Simulation summary

According to DFT (PBEsol), Mg at the Σ11 (332)[1-10] symmetric tilt grain boundary in fcc Cu (0.83 solute atoms per nm²) (remark: the same calculation in r2SCAN missed its lab check) has a ΔE$_{seg}$ of the lowest-energy segregation site vs. the most stable bulk Cu site (negative = favourable) of -0.51 eV.
According to RPBE+D4, S diffusion along the coincidence interface of Cu(111) with two sheets of graphene (12:13 surface unit cell match, twist angle 16.1°, graphene strain -1.5% and -1.5%) (remark: the same calculation in r2SCAN missed its lab check; an idealized interface) has a segregation energy referenced to the solute's lowest-energy site in bulk Cu (negative values favor segregation) of -1.45 eV.
At the DFT (r2SCAN) level, Cl diffusion along the coincidence interface of Cu(111) with Al-terminated α-Al$_{2}$O$_{3}$(0001) (13:4 surface unit cells, twist angle 13.9°, in-plane strain in Al$_{2}$O$_{3}$ of -4.2% and -4.2%) (remark: this method missed its lab check; an idealized interface; metastable, as the host can rebuild around the defect; the cell's two interfaces act on each other across the thin layer) shows a segregation energy referenced to the solute's lowest-energy site in bulk Cu (negative values favor segregation) of -2.23 eV.
At the DFT (r2SCAN) level, Si diffusion along the coincidence-site-lattice interface between Cu(111) and Ru(0001) (13:12 lattice match, 16.1° rotation, strains of -2.7% and -2.7% in Ru) (remark: this method missed its lab check; an idealized interface) shows a segregation energy referenced to the solute's lowest-energy site in bulk Cu (negative values favor segregation) of -0.50 eV.
At the DFT (r2SCAN) level, In diffusion along the Cu(111)/N-terminated WC-type TaN(0001) coincidence interface (4:3 surface unit cells, twist angle 30°, in-plane strain in TaN of -0.6% and -0.6%) (remark: this method missed its lab check; an idealized interface) shows a segregation energy referenced to the solute's lowest-energy site in bulk Cu (negative values favor segregation) of 0.01 eV.
At the DFT (PBEsol) level, Au hopping along the coincidence-site interface of Cu(111) with Si-terminated cubic 3C-SiC(111) (13:9 surface unit cells, twist angle 13.9°, in-plane strain in SiC of -1.4% and -1.4%) (remark: the same calculation in r2SCAN missed its lab check; an idealized interface) shows a segregation energy referenced to the solute's lowest-energy site in bulk Cu (negative values favor segregation) of -0.33 eV.